First-principles data

When Sr2Y2Se5 [C2/m] (no spin) is calculated with DFT-r2SCAN, the D_calc is 4.61 g/cm^3 and the atomisation energy per atom is 4.96 eV atom⁻¹.
We ran DFT-r2SCAN on Al1 Co2 Fe1 [P4/mmm] and found that its D_calc is 7.30 g/cm^3, its signed distance to the hull of all other phases (positive above) is 34 meV/atom, its atomisation energy per atom is 4.79 eV atom⁻¹ and its DOS at E_F is 0.22 per eV per atom.
We ran r2SCAN+rVV10 on Cr4Sb2P3 [P21] and found that its D_calc is 5.65 g/cm^3, its signed distance to the hull of all other phases (positive above) is 93 meV/atom, its atomisation energy per atom is 3.80 eV atom⁻¹ and its DOS at E_F is 0.61 per eV per atom.
When yttrium monocarbide [Pbam] is calculated with r2SCAN+rVV10, the D_calc is 4.85 g/cm^3, the signed distance to the hull of all other phases (positive above) is 7 meV/atom, the atomisation energy per atom is 6.50 eV atom⁻¹ and the DOS at E_F is 0.31 per eV per atom.
We ran r2SCAN+rVV10 on Pb2S [C2/m] and found that its D_calc is 8.90 g/cm^3, its signed distance to the hull of all other phases (positive above) is 42 meV/atom, its atomisation energy per atom is 3.50 eV atom⁻¹ and its DOS at E_F is 0.21 per eV per atom.
When Ir1 Mg3 O5 [P-42_1m] is calculated with DFT-r2SCAN, the D_calc is 6.41 g/cm^3, the signed distance to the hull of all other phases (positive above) is 99 meV/atom, the atomisation energy per atom is 5.14 eV atom⁻¹ and the DOS at E_F is 0.13 per eV per atom.
When Bi1 Ni2 O6 Ti1 [Pbcn] is calculated with r2SCAN+U+rVV10, the D_calc is 7.12 g/cm^3 and the signed distance to the hull of all other phases (positive above) is 90 meV/atom.
We ran DFT-r2SCAN on antifluorite Mg2Ge [Fm-3m] and found that its D_calc is 3.12 g/cm^3, its signed distance to the hull of all other phases (positive above) is -101 meV/atom and its atomisation energy per atom is 2.79 eV atom⁻¹. In experiments on it, the density is 3.09 g/cm³ (cubic).
When ZrTiO3 [Pbca] is calculated with r2SCAN+U, the D_calc is 5.18 g/cm^3 and the signed distance to the hull of all other phases (positive above) is 69 meV/atom.
When H2 Mn3 [Cmcm] is calculated with DFT-r2SCAN, the D_calc is 5.88 g/cm^3, the atomisation energy per atom is 2.93 eV atom⁻¹ and the DOS at E_F is 0.314 per eV per atom.
When Be1 Nb3 O6 [Cmc2_1] is calculated with DFT-r2SCAN, the D_calc is 5.71 g/cm^3, the signed distance to the hull of all other phases (positive above) is 148 meV/atom, the atomisation energy per atom is 6.59 eV atom⁻¹ and the DOS at E_F is 0.19 per eV per atom.
We ran DFT-r2SCAN on NiAl3O6 [P1] and found that its D_calc is 4.52 g/cm^3, its signed distance to the hull of all other phases (positive above) is 42 meV/atom and its atomisation energy per atom is 5.95 eV atom⁻¹.
When FrRb2As [Cmcm] is calculated with DFT-r2SCAN, the D_calc is 4.76 g/cm^3.
When Os3 Si2 Ti1 Zr3 [P-62m] is calculated with DFT-r2SCAN, the D_calc is 10.54 g/cm^3, the atomisation energy per atom is 6.93 eV atom⁻¹ and the DOS at E_F is 0.711 per eV per atom.
When Ba1 Hf1 Sn1 Te5 [P1] is calculated with DFT-r2SCAN, the D_calc is 6.11 g/cm^3, the signed distance to the hull of all other phases (positive above) is 71 meV/atom, the atomisation energy per atom is 3.79 eV atom⁻¹ and the DOS at E_F is 0.14 per eV per atom.
When Bi1 Cu1 O3 [R3c] is calculated with r2SCAN+U, the D_calc is 9.05 g/cm^3 and the signed distance to the hull of all other phases (positive above) is 116 meV/atom.